Computed values

crystal; symmetry; case; method; remark; result
TiTaWRu; P4mm; -; HSE12; -; electronic density of states near the Fermi level (within about 0.4 eV) 0.404 states/eV per atom
ZnV2O4; P3m1; neutral O vacancy (site 5 of 12), 42-atom cell; PBEsol+SOC; -; "electronic density of states near the Fermi level (within about 0.4 eV) 0.597 states/eV per atom; net spin magnetic moment per cell 23.85 μB; maximum atom-resolved spin moment 1.945 μB; largest absolute orbital contribution to an atom's magnetic moment 0.046 μB"
Ba2Al7Ge; P-4m2; Si_Al defect (site 3 of 5), site fraction 1/28; HSE06; -; electronic density of states near the Fermi level (within about 0.4 eV) 0.220 states/eV per atom
MnOF2; P21/c; -; PBEsol; -; "electronic density of states near the Fermi level (within about 0.4 eV) 0.335 states/eV per atom; spin polarization near EF 99.96 %; maximum atom-resolved spin moment 3.553 μB"
LaZn3Si; Fmm2; -; PBEsol; -; "electronic density of states near the Fermi level (within about 0.4 eV) 0.286 states/eV per atom; Voigt–Reuss–Hill shear modulus 59.61 GPa; E_VRH 146.2 GPa; ν (Hill average) 0.226; longitudinal wave velocity of the polycrystalline aggregate 5.041 km/s; aggregate shear-wave velocity VS 2.998 km/s"
MgHf2Rh4Zn; R-3m; -; TM; doubtful; electronic density of states near the Fermi level (within about 0.4 eV) 0.271 states/eV per atom
HfTi2VN4; P4mm; v_N^× defect (next to 1 Hf, 1 Ti and 4 V), 32-atom host supercell; r²SCAN; -; electronic density of states near the Fermi level (within about 0.4 eV) 0.443 states/eV per atom
Mg2IrCu3; R-3m; Mg_Ir^× defect, 24-atom host supercell; PBEsol; -; electronic density of states near the Fermi level (within about 0.4 eV) 0.381 states/eV per atom
WSn3S4Se4; Cm; V_S^× defect (site 2 of 3), 24-atom host supercell; WC; -; electronic density of states near the Fermi level (within about 0.4 eV) 0.384 states/eV per atom
MgPtTe; F-43m; I_Te defect, site fraction 1/8; v2-sregTM; -; electronic density of states near the Fermi level (within about 0.4 eV) 0.212 states/eV per atom
TiMo8; I4/mmm; neutral H interstitial, 27-atom cell; HISS; -; electronic density of states near the Fermi level (within about 0.4 eV) 0.363 states/eV per atom
In4NP2As; Pmm2; -; LDA; -; electronic density of states near the Fermi level (within about 0.4 eV) 0.049 states/eV per atom
Ca2Ag5Zn5; Pmmm; V_Ca^× defect (next to 10 Ag and 8 Zn), 24-atom host supercell; r²SCAN+rVV10; -; electronic density of states near the Fermi level (within about 0.4 eV) 0.392 states/eV per atom
trigonal BaSi2; P-3m1; -; HSE06; -; electronic density of states near the Fermi level (within about 0.4 eV) 0.213 states/eV per atom
FeAg3F7; Cmmm; V_F^× defect (4-fold site), 33-atom host supercell; PBEsol; not the ground state; "electronic density of states near the Fermi level (within about 0.4 eV) 0.471 states/eV per atom; spin polarization near EF 34.28 %; net spin magnetic moment per cell 13.02 μB; maximum atom-resolved spin moment 3.881 μB"
ZrNbTe4; P-3m1; Te_Nb^× defect, 24-atom host supercell; HSE06+D3(BJ); -; electronic density of states near the Fermi level (within about 0.4 eV) 0.378 states/eV per atom
Sc2AlSi2; C2/m; Sb_Si defect, site fraction 1/12; r²SCAN+rVV10+SOC; -; electronic density of states near the Fermi level (within about 0.4 eV) 0.417 states/eV per atom
Pt7ZnSi2; I4/mmm; -; optB88-vdW; -; electronic density of states near the Fermi level (within about 0.4 eV) 0.421 states/eV per atom
Ni5B3; Fmmm; -; HSEsol; -; electronic density of states near the Fermi level (within about 0.4 eV) 0.302 states/eV per atom
MgSc2Hf; P4/mmm; Hf_Mg^× defect, 48-atom host supercell; optB88-vdW; -; electronic density of states near the Fermi level (within about 0.4 eV) 1.165 states/eV per atom
Ta2NbCN2; P3m1; O_N defect (next to 6 Ta), site fraction 1/8; r²SCAN+rVV10; -; electronic density of states near the Fermi level (within about 0.4 eV) 0.341 states/eV per atom
Hf4TaSe10; P-3m1; -; HSE06+D3(BJ); -; electronic density of states near the Fermi level (within about 0.4 eV) 0.169 states/eV per atom
ZrSiP2; P1; -; PBEsol; -; electronic density of states near the Fermi level (within about 0.4 eV) 0.080 states/eV per atom
PdAu2In; I-4m2; -; HSE06; -; electronic density of states near the Fermi level (within about 0.4 eV) 0.276 states/eV per atom
FeCo4Sb4; I4/m; -; SOGGA; -; "electronic density of states near the Fermi level (within about 0.4 eV) 0.795 states/eV per atom; spin polarization near EF -23.01 %; maximum atom-resolved spin moment 2.441 μB"
ZrMo2Se4Te2; -; V_Te^× defect (next to 1 Mo and 2 Zr) in a sheet, 27-atom host supercell; HSE06; -; electronic density of states near the Fermi level (within about 0.4 eV) 0.278 states/eV per atom
Sc5SiSe3S; Cm; -; r²SCAN; -; "electronic density of states near the Fermi level (within about 0.4 eV) 0.452 states/eV per atom; Voigt–Reuss–Hill shear modulus 54.98 GPa; E_VRH 136.1 GPa; ΔE_mix vs. I4/m Sc5SiSe4 and I4/m Sc5SiS4 6.788 meV/atom; ν (Hill average) 0.238; longitudinal wave velocity of the polycrystalline aggregate 6.064 km/s"
Ag6Zn6Sn; C2/m; Mg_Zn defect (site 1 of 2), site fraction 1/12; PBEsol; -; electronic density of states near the Fermi level (within about 0.4 eV) 0.267 states/eV per atom
Y8PSe4S3; R-3m; neutral Se interstitial, 32-atom cell; HSE06; -; electronic density of states near the Fermi level (within about 0.4 eV) 0.299 states/eV per atom
Fe2Pt6Ni; Fmmm; -; PBEsol; -; "electronic density of states near the Fermi level (within about 0.4 eV) 0.870 states/eV per atom; spin polarization near EF -23.30 %; maximum atom-resolved spin moment 3.129 μB"
Mg3Pt12Bi; P4/mmm; V_Mg^× defect (site 2 of 2), 32-atom host supercell; PBEsol; -; electronic density of states near the Fermi level (within about 0.4 eV) 0.710 states/eV per atom
Ca3Ni7B2; C2/m; -; HSE06; -; electronic density of states near the Fermi level (within about 0.4 eV) 0.219 states/eV per atom